Nb2CoAl4 in Cm, no. 8, treated as non-magnetic by r2SCAN+rVV10 (remark: doubtful: it includes the strain energy of another functional's geometry) → energy relative to the ferromagnetic start 232.0 meV per Co atom
C16H10HgN4O2 in P-1, at 1 GPa by rVV10 → mean electron mass 0.86 m_e
SrGe5Te6 in C2/m, no. 12 by r2SCAN (remark: doubtful) → mean electron mass 0.12 m_e
CsAlSe2 in C2/c, no. 15 by SOGGA (remark: without LO-TO splitting) → top optical phonon 436 cm-1
InAl3STe5 in Cm, no. 8 by optB88-vdW → volume 31.1 Å³/atom
NaUO3 in Pm-3m, no. 221 by HSE06 → mean electron mass 1.27 m_e
CoCu3In4 in P4/mmm, no. 123 by N12 (remark: doubtful: it includes the strain energy of another functional's geometry) → energy of formation 0.05 eV/atom
AcCd2BiO6 in R3, no. 146, (0001) biaxial strain, ε = -2.4% by HSE06 → mean electron mass 0.30 m_e